Computed values

AlIn5Ga2Te3Se5 (Pm)
functional: PBE+D3(BJ)
computed band gap: 0.31 eV

GeSi11 (P-4m2)
functional: PET-OMat-S (machine-learned potential)
stiffness matrix element C44: 70.57 GPa

MnFeCo2 (Immm), (010) surface plane, 8.1 Å slab
functional: PBEsol
computed band gap: 0.00 eV

Sc2Ge2Te5 (P-3m1), sulfur-on-tellurium substitution (next to 6 Ge), 1 of 20 replaced
functional: LDA
remark: doubtful: the reference from which the result counts may be unsound
substitution energy E_sub: -0.33 eV

W3MoSSe7 (P3m1)
functional: PBE+D3(BJ)
computed max. energy gap near E_F: 0.715 eV
computed electronic gap between occupied and empty levels: 0.715 eV

anhydrite II (calcium sulphate), (100) surface plane, 10.5 Å slab
functional: r2SCAN
ionisation energy: 7.76 eV

Ta2NbGe6 (C222), (001) surface plane, 13.6 Å slab
functional: r2SCAN
work function Φ: 4.46 eV

InBNSb (P3m1), (11-20) surface plane, 3.6 Å slab
functional: r2SCAN
electron affinity: 3.64 eV

Ag2Al3 (C2/m), (001) surface plane, 5.0 Å slab
functional: r2SCAN
work function Φ: 4.37 eV

Sb4Te5Se (P1)
functional: LDA
computed electronic gap between occupied and empty levels: 0.102 eV

AlBAs2 (R3m), (11-20) surface plane, 5.5 Å slab
functional: LDA
mean NN distance: 2.069 Å
film thickness (nucleus to nucleus): 4.465 Å
shortest interatomic distance: 1.770 Å

CoNi3Si8 (Cmmm), neutral Ni vacancy (site 1 of 2), 24-atom cell, from the pure elements
functional: PBE
formation energy E_f: 2.59 eV